DFT results

Within r2SCAN+rVV10, ZrO2 with the monoclinic P21/c structure, Ca acceptors on 6.25% of the cation sublattice, O-site vacancies (3.12%) providing charge compensation (epitaxial constraint: polar phase (001), biaxial strain 0%, orientation of lowest energy for this phase, 1 SQS, Zr30Ca2O62) is found to have a Born effective charge Z* of Ca (average) of 2.48 e, a Born effective charge Z* of Zr (average) of 5.24 e and a Born effective charge Z* of O (average) of -2.62 e.